Calculated properties

SnSb2Se2Te2, 2D sheet by LDA (remark: doubtful) -> electron affinity 4.72 eV